## orthorhombic magnesium tin fluoride MgSnF4 (Pmn21)
rev-vdW-DF2 results
remark: doubtful
hole mass (harmonic mean over directions): 2.946 m_e

## InGaAs2 (R-3m), +1.6% biaxial strain in the (0001) plane
GGA-PBE results
lattice constant a: 4.008 Å
lattice constant c: 18.91 Å
density: 6.331 g/cm³
mean distance to the nearest neighbour: 2.762 Å
shortest distance from As to its first shell of neighbours: 2.722 Å
longest distance from As to its first shell of neighbours: 2.882 Å

## monoclinic ordered Ba0.5Ca0.5TiO3 (Cm)
HSE results
computed smallest direct gap: 3.841 eV

## α-Si3N4 (P31c), +3.6% shear strain between [0001] and [1-100]
SevenNet-0 (machine-learned potential) results
energy relative to the unstrained cell: 4.992 meV/atom
shear stress: 4.164 GPa

## orthorhombic BC2O (Pmm2)
GGA-PBE results
density of states within about 0.2 eV of the Fermi level: 0.161 states/eV per atom
mean Fermi velocity: 6.345 10⁵ m/s

## rhombohedral Fe2Zr2AsI (R3m), P = 2.5 GPa
GGA-PBE results
volume: 17.6 Å³/atom

## tetragonal intermetallic SrAl4 (I4/mmm)
revPBE+D3(BJ) results
density of states within about 0.2 eV of the Fermi level: 0.231 states/eV per atom

## CSi3 (R3m)
GGA-PBE results
lowest optical phonon at the zone centre (negative if imaginary): 149.2 cm⁻¹

## monoclinic ordered Si0.5Ge0.5 (Cm)
GGA-PBE results
mean distance from the Ge site to its 4 nearest neighbours: 2.440 Å

## monoclinic rubidium potassium cobalt oxide Rb4K2Co2O5 (C2/m)
PBE+U results
energy of formation: -1.40 eV/atom

## hexagonal zinc indium oxide Zn2In2O5 (P63/mmc), +2% (0001) biaxial strain
PBEsol+D3 results
volume: 13.2 Å³/atom

## orthorhombic ordered SrZr0.5Ti0.5O3 (Amm2)
WC results
mean electron mass: 0.57 m_e

## trigonal Si2CGe (P3m1)
GGA-PBE results
energy of formation: 0.38 eV/atom

## cubic lutetium nickel silicide Lu3Ni6Si2 (Im-3m)
GGA-PBE results
volume: 14.7 Å³/atom

## rutile NiF2 (P42/mnm)
GGA-PBEsol results
remark: doubtful
shear modulus (Hill average): 27.07 GPa
Young's modulus (Hill average): 75.82 GPa
Poisson's ratio (Hill average): 0.400
longitudinal speed of sound in a polycrystal: 5.759 km/s
transverse speed of sound in a polycrystal: 2.349 km/s
lab value: shear modulus 45.9 GPa (rutile, 300 K, Hill average from single-crystal elastic constants, ultrasonic pulse), Poisson's ratio 0.331 (rutile, 300 K, Hill average from single-crystal elastic constants, ultrasonic pulse), longitudinal speed of sound 6.147 km/s (rutile, 300 K, isotropic Hill average from single-crystal elastic constants, ultrasonic pulse), transverse speed of sound 3.088 km/s (rutile, 300 K, isotropic Hill average from single-crystal elastic constants, ultrasonic pulse)

## TiCo6Ge3Si3 (P-6m2), at 6 GPa
r²SCAN results
volume: 11.7 Å³/atom

## CoCuIn2 (P4/mmm)
r²SCAN results
remark: not the ground state
net moment: 0.20 μB/atom

## monoclinic tin silicide SnSi2 (C2/m), uniaxial strain ∥ [001]: -1%
GFN1-xTB (tight binding) results
volume: 23.6 Å³/atom

## tetragonal lithium tin tungsten sulfide Li6SnWS8 (P-42m)
GGA-PBE results
energy of formation: -0.89 eV/atom

## hexagonal barium nitride Ba3N (P63/mcm), [0001] axis strained by +1%, remaining dimensions unchanged
GGA-PBE results
mean distance to the nearest neighbour: 2.745 Å
shortest distance from Ba to its first shell of neighbours: 2.745 Å
longest distance from Ba to its first shell of neighbours: 2.745 Å

## trigonal AlIn2NAs2 (P3m1)
MACE-MPA-0 (machine-learned potential) results
volume: 22.5 Å³/atom

## orthorhombic ordered Zr0.5Ti0.5VO4 (C222), uniaxial strain ∥ [100]: -0.5%
PET-OMat-S (machine-learned potential) results
volume: 12.3 Å³/atom

## rhombohedral intermetallic ReMnPt4Ga2 (R-3m)
GGA-PBEsol results
lattice constant a: 4.314 Å
lattice constant c: 21.93 Å
density: 16.37 g/cm³
mean distance to the nearest neighbour: 2.586 Å

## CrReO6 (P4mm)
PBE+U results
density of states within about 0.2 eV of the Fermi level: 0.308 states/eV per atom

## KBiCl4, sheet
GGA-PBEsol results
remark: doubtful
lattice constant b: 7.919 Å

## trigonal intermetallic Co3Cu2 (P3m1), -2% (0001) biaxial strain
GGA-PBE results
strain normal to the (0001) plane: 1.267 %

## Al2TeSe (P-6m2)
r2SCAN+D4 results
hole mass (harmonic mean over directions): 0.450 m_e

## rhombohedral PbSi4C5 (R3m)
PET-OMat-S (machine-learned potential) results
shear modulus (Hill average): 132.6 GPa
Young's modulus (Hill average): 315.2 GPa
elastic constant C11: 366.1 GPa
elastic constant C12: 67.90 GPa
elastic constant C13: 55.98 GPa
elastic constant C33: 430.5 GPa

## rhombohedral bismuth aluminum oxide BiAlO3 (R-3c)
GGA-PBEsol results
mean electron mass: 0.44 m_e

## tetragonal hafnium oxide HfO2 (P42/nmc), -3.6% equibiaxial strain in (100), other strain components zero
GGA-PBEsol results
mean electron mass: 0.78 m_e

## LiRhGa2 (Fm-3m)
LDA results
bulk modulus: 129 GPa

## cubic Mn (Im-3m)
WC results
remark: not the ground state
density of states within about 0.2 eV of the Fermi level: 2.050 states/eV per atom
mean Fermi velocity: 2.666 10⁵ m/s
spin polarisation near the Fermi level: 48.09 %
largest spin moment on one atom: 0.779 μB
lab value: Mn (γ): ordered moment 2.4 μB (for Mn, antiferromagnetic)